Computed values

Crystal  Symmetry  Case  Functional  Remark  Result
C6H6-covered Si/Ti-terminated C54-TiSi2(131) (a < b < c setting)  -  slab area 1.84 × 10⁻¹⁴ cm² per cell  r²SCAN+rVV10//rev-vdW-DF2  not checked against measurements; at best metastable in rev-vdW-DF2; a forced packing, past saturation  average adsorption energy per adsorbate at a coverage of 3.3 nm⁻² (negative if bound) -0.57 eV
(-111)-oriented monoclinic HfO2 after surface hydroxylation (2.3 × 10¹⁴ terminal and 2.3 × 10¹⁴ bridging OH groups/cm²)  -  C atom (bonded to 3 H and C) of intact adsorbed Si(nPr)Cl3, 0.76 nm⁻² coverage  PBEsol ΔSCF on r²SCAN+rVV10 geometries  not checked against measurements; at best metastable, as a reacted form is lower  core-level C 1s binding-energy shift (relative to C bonded to 3 H and C in gaseous Si(nPr)Cl3) -0.89 eV
SiO2 glass  -  one H2O molecule  r²SCAN+rVV10  this method missed its lab check on average over such films; a learned potential made the glass; in some cells what the saddle joins is unconfirmed, or the barrier is only a lower bound for its path, or the gas only turns or shifts at the saddle, or one of the path's saddles is unconfirmed, so the barrier may be too low, or the top is approximate, as no saddle converged, or a lower path may be missing  median activation energy of permeability for 5 model cells (peak of the lowest-barrier path across the glass, gas-phase reference) 0.13 eV; ZPE-corrected permeation barrier (highest point on the lowest-barrier path through the glass, relative to the free gas, median of 5 cells) 0.23 eV; median migration energy Em of 5 model cells (deepest site to the peak of the lowest-barrier path across the glass) 0.63 eV; ZPE-corrected diffusion barrier (highest point on the lowest-barrier path through the glass, relative to the most stable site, median of 5 cells) 0.68 eV
electron-impact cracking of GeCl(NH2)2 gas to Ge(NH2)2⁺ + Cl + 2e⁻  -  -  B2GP-PLYP-D3(BJ)//ωB97X-D3(BJ)  not checked against measurements  thermochemical threshold at 0 K 10.63 eV
the reaction Ru(Me-amd)2(CO)2* + H* → Ru(Me-amd)(CO)2* + HMe-amd* on Ru(10-11)  -  HMe-amd: N,N'-dimethylacetamidine, Me-amd: N,N'-dimethylacetamidinate  rev-vdW-DF2  this method puts whole depositions too far uphill  ΔEr (each adsorbed species calculated separately) -0.75 eV
gas-phase reaction Hf(CH3O)(MeCp)2(CH3) + SiH3NHSiH3 → Hf(N(SiH3)2)(CH3O)(MeCp)2 + CH4  -  second reactant: a molecular model of an imide bridge; surface modeled: silicon nitride  ωB97M-V//ωB97X-D3(BJ)  not checked against measurements  singlet TS enthalpy relative to isolated reactants (T = 298 K) 83.7 kJ/mol
superlattice of alternating rutile TiO2 and GeO2 layers in the (100) orientation  -  P2/m phase, 1/3 cation-layer periodicity, no external stress  r²SCAN+rVV10  not checked against measurements  oxygen character of the valence-band-edge states 0.99; Ti contribution to the conduction band minimum 0.66; Ge contribution to the conduction band minimum 0.21; O contribution to the conduction band minimum 0.14
a shorted capacitor of polar (Pca21) HfO2 (001) between Si-ended WSi2(001) electrodes  -  8 cation planes thick, tetragonal WSi2 strained to fit the film, abrupt single-domain model, polarization counted from cubic fluorite, at the interface that the polarization points away from  r²SCAN+rVV10  not checked against measurements  areal density of contacts between hafnium in the film and silicon in the electrode 9.6 per nm²; smallest interatomic separation between film-side Hf and electrode-side Si 2.75 Å; average contact length d_avg from hafnium in the film to silicon in the electrode 3.10 Å; areal density of contacts between hafnium in the film and tungsten in the electrode 1.9 per nm²; smallest interatomic separation between film-side Hf and electrode-side W 4.04 Å; average contact length d_avg from hafnium in the film to tungsten in the electrode 4.04 Å
baddeleyite (ZrO2)  -  Ca at the Zr position (Ca_Zr), total spin moment of 1 μB in the -1 charge state and 0 μB in the -2 charge state  r²SCAN  one charge is never the lowest (negative U); from an extrapolated curve; such values missed their lab check  relaxation energy in charge state -1, from the equilibrium geometry of charge state -2 0.67 eV; SHR in charge state -1, from the geometry of charge state -2 20
gas-phase dissociative ionization e⁻ + SnMe3Br → SnMe2Br⁺ + CH3 + 2 e⁻  -  -  PBE0-D3(BJ)//ωB97X-D3(BJ)  not checked against measurements  thermochemical threshold at 0 K 9.72 eV
amorphous InZnO_x (In/Zn = 1/2)  -  Zn atom (bonded to 5 O and 1 H; to 5 O without the defect; 1.75 Å from the defect) at interstitial H (charge -1; as H on metal; nearest metals Zn at 1.7 Å, Zn at 1.7 Å, Zn at 1.8 Å, Zn at 2.8 Å and In at 3.2 Å)  LAK on r²SCAN geometries  such values missed their lab check; a learned potential made the glass; it may ionize in a larger cell; usually not the lowest form at this charge  zinc-67 quadrupolar coupling C_Q 19.0 MHz
MgAgSb  F-43m  r2SCAN structure  PBEsol + Boltzmann transport with a constant mean free path  not checked against measurements; without dispersion, so weakly bound layers or chains may lie too far apart  transverse orbital magnetoresistance ratio averaged over three axes for field times mean free path of 100 T nm 1.9 %; transverse orbital magnetoresistance ratio averaged over three axes for field times mean free path of 1000 T nm 68 %; orbital LMR at B × MFP = 100 T nm (mean of three axes) 1.5 %; orbital LMR at B × MFP = 1000 T nm (mean of three axes) 21 %
zircon (ZrSiO4)  -  Si-site vacancy (V_Si), charge -1, spin 1/2, about C1 symmetry, nucleus: O with 2 Zr at 1.95 to 1.96 Å, 2.52 Å from the atom with the most spin  HSE  the state is in doubt  ¹⁷O hyperfine coupling (Axx + Ayy + Azz)/3 -15.3 MHz; oxygen-17 anisotropic hyperfine constant b, defined by A∥ = a + 2b -4.73 MHz; ¹⁷O quadrupole coupling constant 0.55 MHz; asymmetry of the EFG tensor 0.75; ∫(ρ↑ − ρ↓) dV over the atom's Voronoi cell 0.026 electrons; PAW-sphere s spin population of the atom 0.002 electrons
gas-phase reaction Be(OtBu)2 → Be(OtBu) + OtBu  -  -  a collision-limit estimate on CCSD(T)//PBE0-D3(BJ)  not checked against measurements  log10 k∞ (s⁻¹), upper bound, 200 °C -39.3; log10 k∞ (s⁻¹), upper bound, 300 °C -29.1; log10 k∞ (s⁻¹), upper bound, 400 °C -22.0
amorphous InGaZnO4 of low density (5.53 g/cm³)  -  O atom (bonded to 1 In, 1 Ga and 1 Zn; to 2 In, 1 Ga and 1 Zn without the defect; 2.88 Å from the defect) at an O vacancy holding one H (charge -1; as H on metal; the missing O was bonded to 2 In, 1 Ga and 1 Zn; nearest metals Zn at 1.6 Å, In at 2.0 Å, In at 2.7 Å, Ga at 3.3 Å and Zn at 3.4 Å)  r²SCAN  such values missed their lab check; a learned potential made the glass; metals trap two of the electrons, and in HSE06 such forms are almost never as stable as charge +1; includes a lasting rearrangement of the glass; the sign means little, as η is near 1  NQCC C_Q for ¹⁷O 5.65 MHz; asymmetry ηQ of the quadrupole coupling tensor 0.96
amorphous GaZnO_x (Ga/Zn = 1/2)  -  O atom (bonded to 1 Ga and 3 Zn; to 1 Ga and 2 Zn without the defect; 3.31 Å from the defect) at an O vacancy holding two H (charge 0; as two H on metals; the missing O was bonded to 2 Ga and 1 Zn; nearest metals Ga at 1.8 Å, Zn at 2.0 Å, Zn at 2.5 Å, Zn at 2.6 Å and Zn at 3.5 Å)  LAK on r²SCAN geometries  such values missed their lab check; a learned potential made the glass; includes a lasting rearrangement of the glass  NQCC C_Q for ¹⁷O 3.90 MHz
second transition state in the aqueous cleavage of the Ge-Cl bond of Ge(OH)3-Cl by F⁻  -  3 further explicit waters, etchant at 1 mol/L, associative path; at this point: Ge-Cl breaks  B3LYP-D4/C-PCM  -  Ge(central)–Cl(leaving) bond length 2.923 Å; imaginary frequency magnitude 66 cm^-1
interstitial B at the (112)[1-10] symmetric tilt grain boundary in θ-CuAl2  -  Γ = 1/0.83 atoms/nm²  GGA-PBEsol  not checked against measurements; the fracture surfaces are metastable  free-surface minus interface segregation energy per solute atom (Rice-Wang, negative = embrittling), with the most stable site on either fracture surface -0.41 eV
pristine Mo(110)  -  surface Mo atom (bonded to 10 Mo, and to O of the adsorbate; level with the adsorbate-free surface's top heavy atom) beside intact adsorbed MoO2Cl2, 0.89 nm⁻² coverage  r²SCAN+rVV10  partly dissociated, with a bond stretched by over 18%; at best metastable, as a reacted form is lower  shortest Mo–Mo bond length 2.63 Å; maximum bond distance r_max(Mo–Mo) 3.19 Å; Mo–O bond length to the adsorbate 2.09 Å
cubic RhSi  P2_13  free-standing [110] NW (diameter 1.16 nm), 54-atom Rh27Si27 repeat unit, axial transport at 300 K, atomic-sphere projection  r²SCAN  -  relative contribution of under-coordinated atoms to the ballistic conductance 74.0 %
thermal ALD of RuAl on Al-terminated RuAl(100) from Ru(Me-amd)2(CO)2, then AlH(CH3)2  -  doses: 10 Pa for 2 s then 100 Pa for 10 s, with 5 s purges, Me-amd: N,N'-dimethylacetamidinate  a mean-field microkinetic model on rev-vdW-DF2 (worse than guessing on published processes)  this model missed its lab check; depends on steps whose barriers are unknown; growth from the precursor alone may be false; the precursor already loosens a ligand as it lands; the model has no sink for the precursor's carbon, so any that stays limits growth; some by-products' volatility is assumed; no growth of RuAl, with solid Al2O3 favoured; that may be false, as this functional puts deposition too far uphill; not yet steady  net Al atom uptake per ALD cycle at 200 °C 0.18 atoms/nm²; net Ru atom uptake per ALD cycle at 200 °C 0.00 atoms/nm²
pristine Co(0001)  -  adsorbed product of the step MoO2Cl* → MoO2* + Cl* (earlier: MoO2Cl2 dissociates at its bond to Cl), 1.19 nm⁻² coverage  r²SCAN on r²SCAN+rVV10 geometries  the product may have lower forms  work function of the adsorbate-covered surface 5.44 eV
bare AlN(10-10)  -  Cl atom (in ClMoO2; bonded to Mo) of the adsorbed product of the step MoO2Cl2 → MoO2Cl* + Cl*, coverage 1.08 per nm²  HSE06 ΔSCF on r²SCAN+rVV10 geometries  not checked against measurements; the product may have lower forms  Cl 2p3/2 binding energy shift relative to Cl bonded to Mo in gas-phase MoO2Cl2 -2.90 eV
gas-phase reaction InCp + NH3 → In(NH2) + CpH  -  -  CCSD(T)//PBE0-D3(BJ)  not checked against measurements  enthalpy of reaction at 298 K 117.6 kJ/mol
gas-phase reaction YCl3 → YCl2 + Cl  -  -  a collision-limit estimate on ωB97M-V//PBE0-D3(BJ)  not checked against measurements  log10 k∞ (s⁻¹), upper bound, 200 °C -40.5; log10 k∞ (s⁻¹), upper bound, 300 °C -30.4; log10 k∞ (s⁻¹), upper bound, 400 °C -23.4
gaseous TiOI  -  name: iodooxotitanium  B2GP-PLYP-D3(BJ)//ωB97X-D3(BJ)  not checked against measurements  vertical IE 8.01 eV; AIE 7.62 eV; adiabatic EA 1.53 eV
a shorted capacitor of wurtzite Al0.67Sc0.33N (0001) between Ti-ended TiC(111) electrodes  -  8 cation planes thick, ordered alloy with zigzag chains of the rarer cation, rock-salt TiC strained to fit the film, abrupt single-domain model, planes counted from the interface that the polarization points away from  r²SCAN+rVV10  not checked against measurements; the electrode is strained by up to 7.1%  mean cation Bader charge q_Bader in cation plane 7 2.22 e; mean cation Bader charge q_Bader in cation plane 8 1.58 e
dissociation of adsorbed CH3CH(CH3)NC(CH2)NC(CH3)CH3 into adsorbed CH3CH(CH2)NC(CH2)NC(CH3)CH3 and H on the Ni/Si-terminated NiSi(111) surface  -  -  harmonic transition-state theory on optB88-vdW//rev-vdW-DF2  the same calculation in rev-vdW-DF2 missed its lab check on barriers  lg(k_fwd/s⁻¹) at 200 °C -5.5; lg(k_fwd/s⁻¹) at 300 °C -2.3; lg(k_fwd/s⁻¹) at 400 °C 0.0
rutile GeO2  P42/mnm  vacancy of O, in its lowest form at each charge  HSE  not checked against measurements  V_rel (q = 0) 2.2 Å^3; dE_f/dε for biaxial strain in the (001) plane, tension positive, q = 0 -131 meV/%; strain derivative of the defect formation energy under uniaxial tension along [100], charge state 0 -36 meV/%
amorphous InGaZnO_x (In/Ga/Zn molar ratio 1/4/1)  -  O atom (bonded to 2 Ga and 1 Zn; 3.73 Å from the defect) at an O vacancy (charge 0; the missing O was bonded to 1 In and 1 Ga; nearest metals Ga at 1.6 Å, In at 1.7 Å, Ga at 2.8 Å, Zn at 3.0 Å and Ga at 3.7 Å)  r²SCAN  not checked against measurements; a learned potential made the glass; with the core hole its sign may differ  initial-state O 1s binding energy relative to the average for oxygen in the defect-free film 0.20 eV; ΔEB(O 1s, initial state) with respect to the same site in the defect-free cell 0.11 eV
β-Si3N4  -  O-Si pair (O_N–Si_N), charge -1, C1 symmetry, atom: the defect's O, with 2 Si as neighbours  HSE06 at r²SCAN's lattice  -  Einstein frequency along the stiffest axis (all other atoms fixed) 978 cm^-1
cubic C  Fd-3m  As-H pair (As_C–H_i), charge 0, atom: C with 4 C at 1.52 to 1.56 Å, 2.7 Å from the defect  HSE06 ΔSCF on r²SCAN geometries  such values missed their lab check  C 1s core-level binding energy shift from the defect-free crystal 0.17 eV